First-principles data

formula	symmetry	case	method	remark	result
NbVPd$_2$	No. 123	-	DFT (r2SCAN)	-	density of states within about 0.2 eV of the Fermi level 0.862 states/eV per atom
NbNi3	Pmmn	+2% uniaxial strain along [010]	DFT-PBEsol	without LO-TO splitting	highest zone-center phonon 268 cm⁻¹
SnPbS$_2$	No. 6	-	r2SCAN+rVV10	-	formation energy -0.6 eV per atom
3R-MoSe2	R3m	-3% uniaxial strain along [11-20]	GFN1-xTB (tight binding)	doubtful: it relaxed to a cell whose proportions differ from the given one's by over 8%	energy relative to the unstrained cell 7.199 meV/atom; uniaxial stress, positive in tension -3.944 GPa
Ta$_5$VSn$_6$	No. 12	-	WC	doubtful: it includes the strain energy of another functional's geometry	energy of mixing from VSn and TaSn in the P6/mmm structure 9.205 meV/atom
Ba$_2$MgCrO$_6$	No. 225	-	DFT-PBEsol	-	formation energy -2.5 eV per atom
WTiC2	R-3m	-	DFT-PBEsol	-	phonon-limited resistivity at 300 K 31 μΩ cm
TiPtSe$_3$Te	No. 156	on the lattice of HfPtSe3Te	vdW-DF2	-	density of states within about 0.2 eV of the Fermi level 0.550 states/eV per atom
Sc$_3$Pd$_2$Ni	No. 123	-1% uniaxial strain along [110]	OFR2	-	density of states within about 0.2 eV of the Fermi level 0.601 states/eV per atom; energy relative to the unstrained cell 0.489 meV/atom; uniaxial stress, positive in tension -1.206 GPa
NaInZrSe$_3$	No. 11	on the lattice of AgInZrSe3	hybrid DFT (HSE06)	-	computed smallest direct gap 1.242 eV
SrPbCu$_2$O$_2$Se$_2$	No. 156	-	DFT (LDA)	-	density of states within about 0.2 eV of the Fermi level 0.804 states/eV per atom
Li$_2$TaBiO$_6$	No. 146	+1.5% biaxial strain in the (0001) plane, other dimensions held	M06-HF	-	computed smallest direct gap 9.458 eV
HfRhNiCu	No. 47	-	DFT-PBEsol	-	transverse speed of sound in a polycrystal 2.632 km/s; elastic Debye temperature 367.2 K
Hf$_2$CrAuC	No. 123	at 4 GPa	BLYP	-	density of states within about 0.2 eV of the Fermi level 0.680 states/eV per atom
Sb2Ga2PAs3	Pmm2	-	PET-OMAD-S (machine-learned potential)	-	volume 26 Å³ per atom
Mg$_4$LaAl$_3$	No. 123	-	HISS	-	density of states within about 0.2 eV of the Fermi level 0.322 states/eV per atom
TiMo5AlAg	Pmm2	-	DFT-PBEsol	-	phonon-limited resistivity at 300 K 91 μΩ cm
Cd$_2$SnPbGe$_2$P$_2$As$_2$	No. 1	+1.6% biaxial strain in the (100) plane	MACE-MPA-0 (machine-learned potential)	-	lowest optical phonon at the zone centre (negative if imaginary) 28.23 cm⁻¹
stannite Ag$_2$ZnSiSe$_4$	No. 121	-	B3PW91	-	computed smallest direct gap 1.754 eV
LiY$_2$C$_3$O$_9$F	No. 187	-	DFT (r2SCAN)	-	volume 10 Å³ per atom
In$_2$SbS	No. 123	-	PET-OMAD-S (machine-learned potential)	-	bulk modulus 59 GPa
ScPt$_2$Ga	No. 194	-	mBEEF	-	density of states within about 0.2 eV of the Fermi level 0.551 states/eV per atom
SrHg$_3$F$_8$	No. 221	-	DFT (r2SCAN)	-	volume 15 Å³ per atom
C$_2$HgN$_2$S$_2$	No. 12	at 1 GPa	HSE06+D3	-	longest distance from Hg to its first shell of neighbours 2.708 Å; change in volume -7.275 %